DFT results

* trigonal Ga8P3As2Sb3 (P3m1), neutral point defect Sb_P (site 3 of 3), periodic cell with 48 atoms: DFT-r2SCAN average outward breathing displacement of the defect's nearest neighbours 0.194 angstrom, maximum atomic displacement in the host lattice 0.204 angstrom